Simulation summary

## MgCd2Zn3Te6 in P3m1
evGW@r²SCAN results
calculated band gap E_g: 2.23 eV

## NbRh3 in Pm-3m, biaxially strained by -3% in the (110) plane
DFT-PBEsol results
remark: without LO-TO splitting
highest Γ-point phonon frequency: 269 cm^-1

## Zr8Pt2AgAu in I4/mmm, -2.4% biaxial strain in the (100) plane
MACE-MPA-0 (machine-learned potential) results
strain energy per atom: 14.65 meV/atom
avg. in-plane stress (+ = tension): -5.111 GPa

## KNaMg2Bi2 in P4mm
PET-MAD-S 1.6 (machine-learned potential) results
formation enthalpy: -0.57 eV/atom